Simulation summary

According to HSE06 hybrid DFT, a chromium substitutional on silicon in 4H-SiC (k configuration on the Si sublattice, M(q = 0) = 2 μ_B, M(q = -1) = 3 μ_B) (remark: such values missed their lab check) has a relaxation energy in charge state 0, from the equilibrium geometry of charge state -1 of 0.40 eV, a Huang–Rhys factor on the q = 0 potential energy surface, starting from the q = -1 structure of 5.2, a ħω_eff, charge state q = 0, along the 0/-1 configuration coordinate of 70 meV, a relaxation energy in charge state -1, from the equilibrium geometry of charge state 0 of 0.40 eV, a Huang–Rhys factor on the q = -1 potential energy surface, starting from the q = 0 structure of 5.3 and a ħω_eff, charge state q = -1, along the 0/-1 configuration coordinate of 68 meV.

According to DD-r2SCAN, N on O's site next to interstitial H in monoclinic HfO2 [P21/c] (on the O site with 3 Hf neighbours at a mean 2.08 Å, net spin 1 μB at charge +1 and 0 μB at charge 0) (remark: one charge is never the lowest (negative U); such values missed their lab check) has a relaxation energy in charge state +1, from the equilibrium geometry of charge state 0 of 1.24 eV, a Huang–Rhys factor on the q = +1 potential energy surface, starting from the q = 0 structure of 35, a ħω_eff, charge state q = +1, along the +1/0 configuration coordinate of 31 meV, a relaxation energy in charge state 0, from the equilibrium geometry of charge state +1 of 1.43 eV, a Huang–Rhys factor on the q = 0 potential energy surface, starting from the q = +1 structure of 36 and a ħω_eff, charge state q = 0, along the +1/0 configuration coordinate of 36 meV.

At the r2SCAN meta-GGA level, an antimony–nitrogen defect pair (Sb_Si–Nᵢ) in c-Si (total spin moment of 0 μB in the +2 charge state and 1 μB in the +1 charge state) (remark: one charge would lose its carrier to a band; such values missed their lab check) shows a relaxation energy in charge state +2, from the equilibrium geometry of charge state +1 of 0.12 eV, a Huang–Rhys factor on the q = +2 potential energy surface, starting from the q = +1 structure of 6.6, a ħω_eff, charge state q = +2, along the +2/+1 configuration coordinate of 19 meV, a relaxation energy in charge state +1, from the equilibrium geometry of charge state +2 of 0.11 eV, a Huang–Rhys factor on the q = +1 potential energy surface, starting from the q = +2 structure of 4.6 and a ħω_eff, charge state q = +1, along the +2/+1 configuration coordinate of 24 meV.

At the r2SCAN meta-GGA level, a vanadium substitutional on silicon in α-quartz SiO₂ [P3₂21, no. 154] (total spin moment of 0 μB in the +1 charge state and 1 μB in the 0 charge state) (remark: such values missed their lab check) shows a relaxation energy in charge state +1, from the equilibrium geometry of charge state 0 of 1.12 eV, a Huang–Rhys factor on the q = +1 potential energy surface, starting from the q = 0 structure of 20, a ħω_eff, charge state q = +1, along the +1/0 configuration coordinate of 47 meV, a relaxation energy in charge state 0, from the equilibrium geometry of charge state +1 of 1.17 eV, a Huang–Rhys factor on the q = 0 potential energy surface, starting from the q = +1 structure of 20 and a ħω_eff, charge state q = 0, along the +1/0 configuration coordinate of 48 meV.

At the HISS level, iridium at an interstitial site in β-Si₃N₄ [P6₃/m, no. 176] (total spin moment of 0 μB in the +3 charge state and 1 μB in the +2 charge state) (remark: such values missed their lab check) shows a relaxation energy in charge state +3, from the equilibrium geometry of charge state +2 of 1.26 eV, a Huang–Rhys factor on the q = +3 potential energy surface, starting from the q = +2 structure of 20, a ħω_eff, charge state q = +3, along the +3/+2 configuration coordinate of 57 meV, a relaxation energy in charge state +2, from the equilibrium geometry of charge state +3 of 1.24 eV, a Huang–Rhys factor on the q = +2 potential energy surface, starting from the q = +3 structure of 23 and a ħω_eff, charge state q = +2, along the +3/+2 configuration coordinate of 48 meV.

At the HISS level, hydrogen at an interstitial site in baddeleyite (ZrO₂) (total spin moment of 0 μB in the +1 charge state and 1 μB in the 0 charge state) (remark: one charge is never the lowest (negative U); from an extrapolated curve; such values missed their lab check) shows a relaxation energy in charge state 0, from the equilibrium geometry of charge state +1 of 0.83 eV and a Huang–Rhys factor on the q = 0 potential energy surface, starting from the q = +1 structure of 16.

At the HSE06 hybrid DFT level, interstitial W in wurtzite GaN [P63mc] (net spin 2 μB at charge +2 and 1 μB at charge +1, in a metastable form at charge +1) (remark: such values missed their lab check) shows a relaxation energy in charge state +2, from the equilibrium geometry of charge state +1 of 0.59 eV, a Huang–Rhys factor on the q = +2 potential energy surface, starting from the q = +1 structure of 18, a ħω_eff, charge state q = +2, along the +2/+1 configuration coordinate of 26 meV, a relaxation energy in charge state +1, from the equilibrium geometry of charge state +2 of 0.53 eV, a Huang–Rhys factor on the q = +1 potential energy surface, starting from the q = +2 structure of 17 and a ħω_eff, charge state q = +1, along the +2/+1 configuration coordinate of 26 meV.

At the HSE06 hybrid DFT level, a phosphorus substitutional on silicon in hafnon (HfSiO₄) (total spin moment of 0 μB in the +1 charge state and 1 μB in the 0 charge state) (remark: one charge is never the lowest (negative U); from an extrapolated curve; such values missed their lab check) shows a relaxation energy in charge state 0, from the equilibrium geometry of charge state +1 of 2.99 eV and a Huang–Rhys factor on the q = 0 potential energy surface, starting from the q = +1 structure of 63.